1. α-cristobalite SiO2(101) with 4.9 single silanols per nm², band of the bend of OH bonded to Si (mixed with the Si-O stretch of OH bonded to Si; motion of the slab's own bonds; the higher in wavenumber of 2 such; 2 modes per cell) at the reacting site before the step O-SiMe3* + HfCl4 → O-HfCl3* + SiMe3Cl (earlier: SiMe3(NMe2) binds at O-H and loses NMe2 as HNMe2), 1.6 nm² cell: DFT-PBEsol (remark: not checked against measurements) infrared intensity (per cell, field normal to the surface) 11 km/mol